Computed values

- CH(a) + O(a) → OH(a) + C(a) step at the rhodium (100) surface: rev-vdW-DF2 length of the breaking C-H bond in the transition state 1.28 Å, H-O bond length in the transition state (forming bond) 1.32 Å, magnitude of the TS imaginary frequency with the slab atoms held fixed 1335 1/cm, net Bader charge of the adsorbate at the transition state -0.80 e, ZPE difference between transition state and initial state -0.07 eV
- solid Al(C9H16NO2)3 (C9H16NO2 has SMILES CCOCCN=C(C)C=C(C)[O-]), molecular crystal, space group P21/c, 4 formula units per primitive cell, hypothetical packing copied from the Ga analogue: r2SCAN-D4//rev-vdW-DF2 (remark: the same calculation in rev-vdW-DF2 missed its lab check on differences between like compounds) sublimation energy excluding zero-point and thermal contributions 150.8 kJ/mol, Δ_subH at 298 K (approximated by static Δ_subE − 2RT) 145.8 kJ/mol, dispersion component (D4) of the static energy of sublimation 104.4 kJ/mol
- baddeleyite (ZrO2), Nb(Zr)-Ga(Zr) pair, charge -1, spin 1/2, about C1 symmetry, nucleus: Zr with 7 O at 2.06 to 2.27 Å, 3.43 Å from the atom with the most spin: hybrid DFT (HSE06) (remark: hardly checked against measurements for such a metal; the isotropic part lacks core polarization) ⁹¹Zr anisotropic hyperfine coupling constant b (A∥ = a + 2b) 0.59 MHz
- cleavage of MoF6* into MoF5* + F* on a Mo3Si(110) slab terminated by Si and pre-covered by 3.0 N(CH3)2 per nm², 1.35 nm² cell: rev-vdW-DF2 (remark: this method missed its lab check on clean surfaces' barriers; the layer rearranges into a higher form than its reference, and a lower one may exist; any barrier to entering the layer is left out) apparent activation energy relative to the gas-phase reactant -1.33 eV
- reaction MoH2Cp2* + O* → MoH2(Cp)* + cyclo[CH(O)CHCHCHCH]* on Mo(111): harmonic transition-state theory on RPBE//rev-vdW-DF2 (remark: an adsorbate's ring lies on the surface, and has nearly left its metal; the barrier may be far too high, as the path may not begin at the reactant's lowest pose; DFT didn't follow the whole path) log10 of the forward rate constant in s⁻¹ at 200 °C, per site at unit coverages -8.3, log10 of the forward rate constant in s⁻¹ at 300 °C, per site at unit coverages -4.6, log10 of the forward rate constant in s⁻¹ at 400 °C, per site at unit coverages -1.9
- HfZrO4 (No. 7), W(Hf)-Ga(Hf) pair, polar orthorhombic phase, Hf and Zr in alternate (001) planes, charge -1, spin 1, about C1 symmetry: r2SCAN on HSE06 geometries total net spin on gallium atoms 0.01 electrons, total net spin on hafnium atoms 0.03 electrons, total net spin on oxygen atoms 0.42 electrons, total net spin on tungsten atoms 1.46 electrons, total net spin on zirconium atoms 0.08 electrons
- reaction Al(acac)I* → AlI* + acac* on Al-terminated NiAl(100), acac: acetylacetonate: rev-vdW-DF2 length of the breaking Al-O bond in the transition state 2.61 Å, magnitude of the TS imaginary frequency with the slab atoms held fixed 26 1/cm, net Bader charge of the adsorbate at the transition state -2.80 e, ZPE difference between transition state and initial state 0.00 eV
- W(110) clean surface, reaction WCl5 → WCl4* + Cl* (dissociative adsorption), 1.13 nm² cell: transition-state theory on RPBE//r2SCAN+rVV10 (remark: r2SCAN+rVV10 missed its lab check on barriers; a barrierless path may exist; a lower path may exist) log10 of the rate constant in s⁻¹ from the adsorbed state at 100 °C 7.3, log10 of the rate constant in s⁻¹ from the adsorbed state at 200 °C 8.4, log10 of the rate constant in s⁻¹ from the adsorbed state at 300 °C 9.1, log10 of the rate constant in s⁻¹ from the adsorbed state at 400 °C 9.6
- clean GaP(110) slab, reaction NH3(g) → NH2* + H* (dissociative adsorption; NH2 goes to the Ga atom and H to the P atom) at two bonded surface atoms (bare Ga and bare P), 1.25 nm² cell: rev-vdW-DF2//r2SCAN+rVV10 (remark: not checked against measurements) adsorption energy prior to reaction (negative values indicate binding) -1.31 eV, product energy relative to the isolated reactants -0.41 eV
- β-Si3N4(0001) surface with 6.0 NH2 and 6.0 NH groups per nm², O atom (in a molecule with no bond to the surface; bonded to C; one of 6 alike) of intact adsorbed dicobalt hexacarbonyl tert-butylacetylene, coverage 0.67 per nm²: PBEsol ΔSCF on r2SCAN+rVV10 geometries (remark: not checked against measurements; less sure, as electrons probably drifted into a level that the hole pulls down) core-level O 1s binding-energy shift (relative to O bonded to C in gaseous CCTBA) -1.04 eV
- polar Pca2₁ HfO2 containing Ba on 6.25% of cation sites together with compensating O-site vacancies on 3.12% of O sites, (111) film at 0% biaxial strain, one quasi-random Hf30Ba2O62 cell, single domain, axis 1 the long one and 3 along the polarization as counted from fluorite: r2SCAN+rVV10 (remark: not checked against measurements) second-order elastic constant C11 363 GPa, second-order elastic constant C22 338 GPa, second-order elastic constant C33 350 GPa, second-order elastic constant C23 111 GPa, second-order elastic constant C13 106 GPa, second-order elastic constant C12 131 GPa
- gaseous Fe(CO)3(thf), name: tricarbonyl(tetrahydrofuran)iron: ωB97M-V//ωB97X-D3(BJ) (remark: spin-contaminated) contribution of iron 3d atomic orbitals to the molecular orbital holding the excess electron in the relaxed anion 58 %, contribution of carbon 2p atomic orbitals to the molecular orbital holding the excess electron in the relaxed anion 22 %, contribution of oxygen 2p atomic orbitals to the molecular orbital holding the excess electron in the relaxed anion 11 %, proportion of the added electron's orbital lying outside the occupied shells of the free atoms at the optimized anion geometry 5 %, √⟨r²⟩ of the excess-electron orbital at the anion's equilibrium structure 1.6 Å
- Ti2CN (No. 141), F at a vacancy trap on the Ti sublattice, F next to 5 Ti and 1 C, host C displaced off the lattice sites, including the vacancy's formation, F taken from HF with release of H2, removed Ti referred to the pure element: RPBE on rescaled r2SCAN geometries (remark: not checked against measurements) energy of solution ΔE_sol (ZPE not included) 5.14 eV, impurity solution energy after r2SCAN zero-point correction 5.08 eV
- bond-breaking step IrH(CO)4* → Ir(CO)4* + H* on oxygen-precovered iridium (111), 7.8 O nm⁻², 1.03 nm² cell: harmonic transition-state theory on rev-vdW-DF2 (remark: this method missed its lab check on clean surfaces' barriers; the layer rearranges into a higher form than its reference, and a lower one may exist; may be too fast, as any rise to the separated fragments isn't counted) log10(s_r) at 300 °C, with s_r the reactive sticking coefficient without blocking by the layer 0.0
- amorphous Ga-Zn-O with Ga:Zn = 5:1, Zn atom (bonded to 4 O and 1 H; to 4 O without the defect; 1.74 Å from the defect) at interstitial H (charge -1; as H on metal; nearest metals Ga at 1.7 Å, Zn at 1.7 Å, Ga at 3.0 Å, Ga at 3.1 Å and Ga at 3.2 Å): DFT (r2SCAN) (remark: such values missed their lab check; a learned potential made the glass; usually not the lowest form at this charge; includes a lasting rearrangement of the glass) C_Q(⁶⁷Zn) -16.8 MHz, quadrupole asymmetry parameter η 0.52
- SiF3-N(SiH3)2 + H3PO4 reaction in water (Si–N bond breaking, silicon nitride cluster model), no further explicit waters, etchant at 1 mol/L, associative path: PBE0-D3(BJ)/SMD//B3LYP-D4 (remark: this method missed its lab check; ωB97M-V's Si-N barriers are far below those from measured etch rates) ΔG‡(25 °C, largest rise from reactants or any earlier minimum) 37.7 kJ/mol, log10 of the Eyring rate constant per bond (s⁻¹) at 25 °C and 1 M etchant 6.2
- ZrC (No. 225), vacancy-assisted Ti migration, on Zr's site, paired with a vacancy of Zr: DFT (r2SCAN) Bader charge on Ti in the most stable configuration 1.76 e, magnetic moment of the titanium atom in the minimum-energy configuration 0 μB, relaxation volume Ω_rel of the lowest-energy state -2.5 Å³, minimum Ti-C distance in the ground state 2.10 Å
- gas-phase ligand exchange Ti(N(CH3)2)3Cp + AlCl3 → Ti(N(CH3)2)2CpCl + Al(N(CH3)2)Cl2: PBE0-D3(BJ)//ωB97X-D3(BJ) (remark: not checked against measurements) enthalpy of reaction at 298 K -56.2 kJ/mol
- Pd2Al3 (No. 164), unsupported (10-10) film with a thickness of 3 nm, made, 25 atomic layers, both faces Al-terminated, 300 K, current along [1-210], by projection on atomic spheres: DFT (r2SCAN) G_layer/G_total (ballistic, layer 1 from the top, Al) 1.1 %, relative contribution of atomic layer 2 from the top (aluminum and palladium) to the ballistic conductance 4.6 %, relative contribution of atomic layer 3 from the top (aluminum and palladium) to the ballistic conductance 5.3 %, G_layer/G_total (ballistic, layer 4 from the top, Al) 0.8 %, relative contribution of atomic layer 5 from the top (aluminum and palladium) to the ballistic conductance 5.9 %, relative contribution of atomic layer 6 from the top (aluminum and palladium) to the ballistic conductance 6.2 %
- amorphous H12Si108 (a-Si:H, 10 at.% H), reaction Si-Si + HBr → Si-Br + H-Si of one molecule with one Si-Si bond, at one 2.33 Å bond picked for a low transition state, with the attacked Si bonded to 4 Si, and the leaving Si to 4 Si at angles of 89°, 111° and 134° to the bond: r2SCAN on r2SCAN+rVV10 geometries (remark: barely checked against measurements; a learned potential made the glass; other bonds change too; probably about 0.2 eV too low, to judge by coupled cluster on molecules; the attacked bond doesn't fully break) activation barrier ΔE‡ referenced to the molecule's most stable precursor state at the bond 0.30 eV
- B-Nb2O5 (C2/c), Pt on Nb's site, with the pure elements as reservoirs: rev-vdW-DF2 with HSE06 band edges (remark: not checked against measurements) defect formation energy E^f for a mid-gap Fermi level 8.68 eV, ground-state defect charge for E_F − E_V = E_g/2 -1 e
- α-cristobalite SiO2(101) slab with single (Q3) silanols at a coverage of 4.9 nm⁻², C atom (in CH4Al; bonded to 3 H and Al) of the adsorbed product of the step O-AlMe(OiPr)* → O-AlHMe* + Me2C=O (earlier: AlMe2(OiPr) monomer binds at O-H and loses Me as CH4), coverage 0.61 per nm²: r2SCAN+rVV10 (remark: the product may have lower forms) smallest bond length d(C–H) 1.09 Å, longest C–H bond length 1.10 Å, C-Al bond distance 1.94 Å, z coordinate relative to the highest non-hydrogen atom of the slab without adsorbate 2.3 Å
- beta-Ga2O3 (C2/m), Be on Ga's site next to interstitial Li, charge +1, spin 1/2, on the Ga site with 4 O at a mean 1.84 Å, about Cs symmetry, nucleus: Ga with 4 O at 1.82 to 1.89 Å, 4.25 Å from the atom with the most spin, mean of 2 alike: r2SCAN on HSE06 geometries ⁶⁹Ga nuclear quadrupole coupling eQV_zz/h 19.9 MHz, Voronoi spin population of the atom 0.001 electrons
- clean rutile-type GeO2(110), etch step *GeBr3 + HBr(g) → *GeBr3-Br + H (on 1 O) (HBr splitting its H-Br bond; once the site has reacted with 3 HBr), 1.07 nm² cell: r2SCAN+rVV10 (remark: other bonds change too; sensitive to the slab's thickness) vibrational zero-point correction to the product energy with respect to the infinitely separated reactants 0.16 eV